Calculated properties

At the DFT-r2SCAN level, Sb-121 Moessbauer spectrometry of CaRh<sub>3</sub>Sb<sub>2</sub> (C2/m, monoclinic) shows a site-averaged isomer shift δ<sub>IS</sub> (rel. to InSb) of 2.10 mm/s.